DFT results

When orthorhombic AlGaN2 in Pmc21 is calculated with HSE06 hybrid DFT, the computed direct band gap is 4.38 eV, the theoretical density is 4.76 g/cm^3 and the energy relative to the most stable decomposition products is 3 meV/atom.
When LiCrSn2Se6 in P-31m is calculated with r2SCAN+rVV10, the electron density-of-states effective mass is 2.13 mₑ, the electron effective mass in the lightest direction is 0.65 mₑ, the maximum directional electron effective mass is 1.20 mₑ, the splitting between the lowest and next conduction bands at the conduction band minimum is 0.29 eV, the hole DOS mass is 2.39 mₑ and the hole effective mass in the lightest direction is 0.37 mₑ.
We ran HSE06 hybrid DFT on hexagonal SnCuSc in P63mc and found that its computed bandgap is 0.00 eV.
We ran r2SCAN+rVV10 on tetragonal NaK2BP2 in P4/mbm and found that its enthalpy of formation is -0.47 eV atom⁻¹.
When orthorhombic CdPdCa in Pnma is calculated with r2SCAN meta-GGA, the theoretical density is 6.42 g/cm^3, the energy relative to the most stable decomposition products is -17 meV/atom, the crystal binding energy relative to isolated atoms is 3.05 eV atom⁻¹ and the electronic density of states at the Fermi level N(EF) is 0.40 per eV per atom.
We ran scattering in proportion to the density of states in r2SCAN with spin-orbit coupling on Li3AlP2 in P-4m2 (temperature: 600, doping: 20) and found that its n-type Seebeck coefficient S (n = 10²⁰ cm⁻³, T = 600 K, scattering rate ∝ DOS) is -144 μV/K and its S (p = 10²⁰ cm⁻³, T = 600 K, τ⁻¹ ∝ DOS) is 185 μV/K.
We ran Boltzmann equation in r2SCAN+rVV10 on orthorhombic SnK2As2 in Ibam (temperature: 300) and found that its average lattice thermal conductivity at 300 K from the Boltzmann transport equation with r2SCAN is 0.83 W/mK, its smallest principal value of the lattice thermal conductivity tensor at 300 K from the Boltzmann transport equation with r²SCAN is 0.58 W/mK and its κL anisotropy (max/min) at 300 K from the r²SCAN phonon BTE is 2.00.
When orthorhombic RuSi2 in Cmce is calculated with r2SCAN meta-GGA, the net magnetic moment μ is 0.00 μB per atom.
We ran r2SCAN meta-GGA on B2 RuTa in Pm-3m and found that its theoretical density is 14.84 g/cm^3, its energy relative to the most stable decomposition products is 98 meV/atom, its crystal binding energy relative to isolated atoms is 7.46 eV atom⁻¹ and its electronic density of states at the Fermi level N(EF) is 0.99 per eV per atom. When RuTa (L1_0, P4/mmm) is measured, the density is 14.83 g/cm³.
When rhombohedral Bi2SrTe4 in R-3m is calculated with DFT-LDA, the mean atomic volume is 33.5 Å^3/atom.
We ran r2SCAN+rVV10 on monoclinic Bi2TlKS4 in P2/m and found that its computed bandgap is 0.82 eV.
We ran HSE06 hybrid DFT on rhombohedral TlK2SbO3 in R3 and found that its computed bandgap is 2.49 eV.